Calculated properties

[r2SCAN] tetragonal Sc4YZn5 (110) surface in No. 123, terminated by Sc4YZn5 over Sc4YZn5: Y surface-atom displacement along the outward normal, referenced to the slab center = 0.26 Å, Sc surface-atom displacement along the outward normal, referenced to the slab center = -0.06 Å
[r²SCAN with HSE06 band edges] La2WO6 in Pmn21, interstitial O (remark: further charges may be stable): zero-phonon line (ZPL) for electron capture at q = -1 = 2.40 eV, Franck–Condon relaxation energy on electron trapping by the -1 charge state = 1.39 eV, average phonon energy for electron capture in charge state -1 = 67 meV, lower-bound estimate of the Huang–Rhys parameter S for electron trapping in charge state -1 = 20.7, classical electron capture barrier for charge state -1 = 0.18 eV, Eem (radiative e⁻ capture, initial charge -1) = 1.01 eV
[r2SCAN] YB12 in Fm-3m, dilute Sc solute on Y's site (remark: with a chemical potential of -3.45 eV for the replaced atom): heat of solution with respect to the pure elemental solute = -2.91 eV
[r²SCAN with HSE06 band edges] orthorhombic N2OSi2 in No. 36, Co incorporated on the Si sublattice, in the growth that favours it most: defect formation energy of the +2 charge state for EF at the valence band edge = 4.84 eV, defect formation energy of the +1 charge state for EF at the valence band edge = 3.97 eV, defect formation energy of the 0 charge state for EF at the valence band edge = 4.68 eV, defect formation energy of the -1 charge state for EF at the valence band edge = 6.64 eV, defect formation energy of the -2 charge state for EF at the valence band edge = 10.54 eV, defect formation energy of the -3 charge state for EF at the valence band edge = 17.46 eV
[HSE06] InF2 in C2/c, (111) surface, ending in F over F, from the bulk band edges: CBM depth below vacuum = 3.60 eV
[r2SCAN] Ag1.875Cu1.125PS4 in No. 31, random solid solution: mean nearest-neighbour Ag–S distance = 2.55 Å, mean nearest-neighbour Cu–S distance = 2.32 Å
[r²SCAN with HSE06 band edges] monoclinic AuF4Li in No. 15, S incorporated on the F sublattice, site 8f at 0.11 0.1 0.68: number of unpaired electrons per defect of charge +2 = 1, number of unpaired electrons per defect of charge +1 = 0.00, number of unpaired electrons per defect of charge 0 = 1, number of unpaired electrons per defect of charge -1 = 0.00
[r²SCAN+U] monoclinic Mn2O6SbV (10-1) surface in No. 14, terminated by a half-occupied layer of O over a half-occupied layer of O and O, from the bulk band edges: VBM depth below vacuum = 6.13 eV
[r2SCAN] orthorhombic Ga3Hf2 in No. 43, Mn at infinite dilution (remark: it replaces Ga; with a chemical potential of -0.39 eV for the replaced atom): heat of solution with respect to the pure elemental solute = 0.13 eV
[r2SCAN] m-O2Zr, Sr incorporated on the Zr sublattice adjacent to a vacancy on the O sublattice: (0/-) thermodynamic transition level above the valence band edge = 3.50 eV, (-/2-) thermodynamic transition level above the valence band edge = 4.10 eV
[r2SCAN] orthorhombic Ir2Ni (011) surface in No. 71, terminated by Ni over Ir: electron work function = 4.65 eV
[r2SCAN] hexagonal B2LaRh3 (10-10) surface in No. 191, terminated by LaRh over B: electron work function = 3.85 eV
[HSE06] Ga2SbP in I-42d, (101) surface, ending in Ga over P, from the bulk band edges: VBM depth below vacuum = 5.47 eV
[r2SCAN] cubic Ga4Pt13Y6 (100) surface in No. 229, terminated by Y4Pt5 over 4 Pt: electron work function = 3.61 eV
[HSE06] orthorhombic Al2Fe (010) surface in No. 70, terminated by Al over Fe, from the bulk band edges: CBM depth below vacuum = 4.53 eV
[HSE06] open-framework Si (Si24), lattice vacancy, site 8f at 0 0.03 0.09 (remark: In silicon so small a cell misses the pairing of the vacancy's bonds, so +1 comes out stable, which it isn't, and in r2SCAN the levels were 0.4 eV off): (0/-) thermodynamic transition level above the valence band edge = 0.75 eV, (0/-) thermodynamic transition level below the conduction band edge = 0.29 eV
[r²SCAN+U] orthorhombic Fe2MgO4 (001) surface in No. 63, terminated by O over Fe, from the bulk band edges: CBM depth below vacuum = 4.97 eV
[r²SCAN with HSE06 band edges] monoclinic Al7N8Sc in No. 8, N on the Al site, site 2a at 0.51 0 0.01, in the growth that favours it most: defect formation energy E^f for a mid-gap Fermi level = 7.46 eV
[r2SCAN] tetragonal Ge2Ni2Sr (101) surface in No. 139, terminated by a half-occupied layer of Sr over Ni: direction-averaged surface stress (tensile positive) = 1.0 N/m
[r2SCAN] (Y0.75La0.25)2O3 in No. 206, random solid solution: formation energy from the elements = -3.80 eV atom⁻¹
[r²SCAN with HSE06 band edges] wurtz-stannite Ag2S4SiZn, Zn on the Si site: (0/-) thermodynamic transition level above the valence band edge = 0.70 eV, (0/-) thermodynamic transition level below the conduction band edge = 1.84 eV, (-/2-) thermodynamic transition level above the valence band edge = 1.11 eV, (-/2-) thermodynamic transition level below the conduction band edge = 1.43 eV
[r2SCAN] tetragonal NiRuY2 (100) surface in No. 123, terminated by a half-occupied layer of NiRu over 2 Y: electron work function = 3.87 eV
[DD-RSH-CAM] tetragonal F2Mg, O incorporated on the F sublattice: (+/0) thermodynamic transition level above the valence band edge = 4.89 eV, (+/0) thermodynamic transition level below the conduction band edge = 9.35 eV, (0/-) thermodynamic transition level above the valence band edge = 8.99 eV, (0/-) thermodynamic transition level below the conduction band edge = 5.25 eV
[r²SCAN+rVV10 with HSE06 band edges] monoclinic LaSb3Te6 in No. 11, vacancy on the Te sublattice, site 2e at 0.13 0.25 0.48 (remark: further charges may be stable): (2+/0) thermodynamic transition level above the valence band edge = 0.28 eV, (2+/0) thermodynamic transition level below the conduction band edge = 0.55 eV